Task: estimate the r2SCAN+rVV10 result for Mo substituting for Ag in chalcopyrite AgAlS2 (I-42d) (1 in 8).
Answer: net μ_spin per cell 5 μ_B and maximum site-projected spin moment 3.264 μ_B

Task: estimate the r2SCAN+D3(BJ)-ATM result for a neutral Ta vacancy (VTa) in trilithium tantalate (Li3TaO4) (C2/m, no. 12) (48-atom cell).
Answer: net μ_spin per cell 5 μ_B and maximum site-projected spin moment 0.992 μ_B

Task: estimate the BEEF-vdW result for a neutral As vacancy (4-fold site) in NaBe4As3 (R-3m) (32-atom cell).
Answer: net μ_spin per cell 0.998 μ_B and maximum site-projected spin moment 0.163 μ_B

Q: What does GGA-PBEsol give for a N-on-O substitution (NO) in Cd2OS (P3m1, no. 156) (11.1% N) (remark: doubtful)?
A: The net μ_spin per cell is 0.166 μ_B and the maximum site-projected spin moment is 0.023 μ_B.

Task: estimate the PBEsol+SOC result for an As-on-O substitution (AsO) (next to 1 Te) in gamma-tellurium(IV) oxide (1 in 16).
Answer: net μ_spin per cell 0.998 μ_B, maximum site-projected spin moment 0.370 μ_B and magnitude of the largest atomic orbital magnetic moment 0.016 μ_B

Q: What does r2SCAN+D3(BJ) give for a Na-on-Ca substitution (NaCa) in cubic pyrochlore calcium pyroniobate (1 in 8)?
A: The net μ_spin per cell is 1 μ_B and the maximum site-projected spin moment is 0.416 μ_B.

Q: What does LDA give for a neutral O interstitial defect (O_i) in MnSb4Se7 (C2/m, no. 12) (36-atom cell) (remark: not the ground state; doubtful: the moment doesn't fit the electron count, so bands are partly filled on this k-mesh)?
A: The net μ_spin per cell is 13.5 μ_B and the maximum site-projected spin moment is 4.492 μ_B.

Task: estimate the GGA-PBEsol result for a neutral As vacancy (VAs) (site 6 of 7) in Ga3Al4As7 (Cm, no. 8) (28-atom cell) (remark: doubtful).
Answer: net μ_spin per cell 0.481 μ_B and maximum site-projected spin moment 0.069 μ_B